First-principles data

- rock-salt PbTe (space group Fm-3m), Pb on Te's site: HSE zero-phonon line for electron capture in charge state -1 0.62 eV, lattice relaxation energy for electron capture by the -1 charge state 0.11 eV, vertical emission energy for radiative electron capture by the -1 state 0.51 eV, spectral width of the emission at T = 300 K (e⁻ capture, initial q = -1) 0.17 eV
- Sr₂Ca₂Bi₂S (space group No. 139): HSE06 + SOC n_i at 600 K 9.2e+15 per cm³, n_i at 900 K 2.5e+17 per cm³